Computed values

- CaHgSn<sub>2</sub>P<sub>2</sub> (P-3m1), face: (0 0 1): r2SCAN+rVV10, with faces that a learned potential relaxed and DFT didn't formation energy of a 5 nm nanoparticle from MLIP-relaxed slabs (no DFT relaxation) -0.384 eV/atom
- Cu<sub>7</sub>S (P4/nmm): r2SCAN+rVV10, with faces that a learned potential relaxed and DFT didn't formation energy of a 5 nm nanoparticle from MLIP-relaxed slabs (no DFT relaxation) 0.044 eV/atom
- Co<sub>2</sub>BeSi (Fm-3m): PBEsol, with faces that a learned potential relaxed and DFT didn't formation energy of a 5 nm nanoparticle from MLIP-relaxed slabs (no DFT relaxation) -0.460 eV/atom
- K<sub>2</sub>Zn<sub>3</sub>Sb<sub>3</sub> (P6<sub>3</sub>/mcm), face: (0 0 1): r2SCAN+rVV10, with faces that a learned potential relaxed and DFT didn't formation energy of a 5 nm nanoparticle from MLIP-relaxed slabs (no DFT relaxation) -0.146 eV/atom
- MgIr2Ge (Fm-3m): r2SCAN, with faces that a learned potential relaxed and DFT didn't formation energy of a 5 nm nanoparticle from MLIP-relaxed slabs (no DFT relaxation) -0.181 eV/atom
- Ir (C2/m): r2SCAN, with faces that a learned potential relaxed and DFT didn't formation energy of a 5 nm nanoparticle from MLIP-relaxed slabs (no DFT relaxation) 0.530 eV/atom
- Na<sub>2</sub>Si<sub>2</sub>O<sub>5</sub> (P2/c): r2SCAN+rVV10, with faces that a learned potential relaxed and DFT didn't formation energy of a 5 nm nanoparticle from MLIP-relaxed slabs (no DFT relaxation) -2.668 eV/atom
- MgIn<sub>2</sub>Te<sub>4</sub> (P-42m): PBEsol, with faces that a learned potential relaxed and DFT didn't formation energy of a 5 nm nanoparticle from MLIP-relaxed slabs (no DFT relaxation) -0.292 eV/atom
- defect chalcopyrite CdIn<sub>2</sub>Te<sub>4</sub>: r2SCAN+rVV10, with faces that a learned potential relaxed and DFT didn't formation energy of a 5 nm nanoparticle from MLIP-relaxed slabs (no DFT relaxation) -0.324 eV/atom
- SrBiO<sub>3</sub> (P2<sub>1</sub>/c): r2SCAN, with faces that a learned potential relaxed and DFT didn't formation energy of a 5 nm nanoparticle from MLIP-relaxed slabs (no DFT relaxation) -1.891 eV/atom
- Li<sub>2</sub>PbGeTe<sub>4</sub> (I-42m): r2SCAN+rVV10, with faces that a learned potential relaxed and DFT didn't formation energy of a 5 nm nanoparticle from MLIP-relaxed slabs (no DFT relaxation) -0.461 eV/atom
- KTa<sub>3</sub>InSb<sub>4</sub> (P6/mmm): r2SCAN, with faces that a learned potential relaxed and DFT didn't formation energy of a 5 nm nanoparticle from MLIP-relaxed slabs (no DFT relaxation) -0.073 eV/atom